Compound, Space group, Case, Theory, Result, measured
ScWN3, "R3c, #161", interstitial Na, r2SCAN, V(host + one Na atom) − V(host) 15.9 Å^3; change in total magnetization of the cell upon insertion of one Na atom 0.00 μ_B, -
Mo4O4(PO4)5, "Cc, #9", -, r2SCAN+U, incompressibility 52 GPa, -
Sr2PdZn, R3m, neutral Zn vacancy, r2SCAN, vacancy-induced change in total magnetic moment 0.08 μ_B, -
LiSnCl3, R3c, -, r2SCAN+rVV10, modulus of rigidity 7 GPa; elastic modulus (E) 19 GPa, -
Tm2InTe, R-3m, (10-14) surface, r2SCAN, surface energy γ 0.68 J/m2, -
Gd4As3, "I-43d, #220", -, r2SCAN+rVV10, magnetic moment per atom 4.42 μ_B/atom, -
Ta3Zn2N, "P4132, #213", -, r2SCAN, incompressibility 225 GPa, -
Ta3NbRu2, "Cmmm, #65", -, r2SCAN, modulus of rigidity 109 GPa; elastic modulus (E) 284 GPa, -
TlGaTe2, "I4/mcm, #140", start: r²SCAN, G₀W₀@r2SCAN, minimum over k of Ec(k) − Ev(k) in r2SCAN-based G0W0 1.27 eV; r2SCAN-based G0W0 direct–fundamental gap difference 0.02 eV, -
Ge3As2Te6, R-3m, -, r2SCAN+D4, mass density 6.28 g cm⁻³; formation energy with respect to competing phases 43 meV per atom, "density 6.29 g/cm³ (trigonal, X-ray density)"
Ta2Nb6W, "I4/mmm, #139", -, r2SCAN, magnetic moment per atom 0.00 μ_B/atom, -
Ti4TaIr, "P4/mmm, #123", -, r2SCAN, volume 16.4 A^3/atom, -
Cd3BeTe4, "P-43m, #215", -, HSE06, computed minimum direct energy gap 2.03 eV, -
MgZn3S4, P-43m, (110) surface, r2SCAN+rVV10, surface energy γ 0.70 J/m2, -
cubic CaF2 (110) surface, -, -, r2SCAN, surface energy γ 0.66 J/m2, "CaF2 (fluorite, Fm-3m): surface energy 0.45 J/m² (controlled cleavage)"
Mg3CdTe4, "P-4m2, #115", -, r2SCAN, electronic contribution to the dielectric constant from r2SCAN 5.47, -
Ti7WN8 (100) surface, "Fm-3m, #225", -, r2SCAN, surface energy γ 1.44 J/m2, -
melilite-type Ba2MgGe2O7, -, -, r2SCAN+rVV10, mass density 4.78 g cm⁻³; formation energy with respect to competing phases -9 meV per atom; cohesive energy Ec 5.51 eV per atom, -
AlGeSe3, R-3, -, r2SCAN+rVV10, computed electronic band gap 1.70 eV, -
Mn4Co11Ge5, "I4/m, #87", -, r2SCAN, max. atomic moment 3.32 μ_B; saturation magnetisation μ_0M_s 1.36 T; Fermi-level spin polarization magnitude 100 %; min(E_non-FM) − EFM 131 meV per magnetic atom, -
YBO3 (110) surface, "Cmcm, #63", -, band alignment in G0W0 (on r2SCAN's bands), IP (G0W0) 8.06 eV; EA (G0W0) -0.19 eV, -
In12V(PF6)11F6, "P-3m1, #164", -, r2SCAN, volume 15.0 A^3/atom, -
Hf4GeSi7, "P-1, #2", -, r2SCAN, specific surface energy of the easiest face in its most favourable termination 1.15 J/m2; work function of the most stable termination of the lowest-energy surface 4.74 eV, -
Rb4MgCl6 (11-20) surface, "R-3c, #167", -, r2SCAN+rVV10, surface energy γ 0.25 J/m2, -
PtGaSn, "F-43m, #216", -, r2SCAN+rVV10, volume 19.8 A^3/atom, -
La2InSb, Cmcm, -, r2SCAN, mass density 6.14 g cm⁻³; formation energy with respect to competing phases 26 meV per atom; cohesive energy Ec 4.27 eV per atom; density of states at the Fermi level 0.44 per eV per atom, -
NiRuS4, "P21/c, #14", -, HSE06, computed electronic band gap 1.64 eV, -
ZnMoTeO6, "P21212, #18", "scheme: MBD-FI, parts: layers", HSE06 without dispersion (on r2SCAN+rVV10's structures), exfoliation energy E_exf at the HSE06 level with no vdW term 1.4 meV Å⁻², -
Y2AlH2, I4/mmm, -, r2SCAN, volume 16.6 A^3/atom, -
Sr2FeTaO6, P21/c, element: Fe, PBEsol+U+V (U and V by linear response), maximum local magnetic moment (PBEsol+U+V) 3.95 μ_B, -
C49 HfSi2, "Cmcm, #63", -, "r2SCAN, with faces that a learned potential relaxed and DFT didn't", 5 nm particle formation energy from slabs optimized with a machine learning potential rather than DFT -0.326 eV per atom, -
HgZn3O4, Pmn21, -, "the study of doping limits (r2SCAN, against HSE06's band edges)", n-type Fermi-level limit below EC -1.29 eV; p-type Fermi level limit above Ev 0.23 eV, -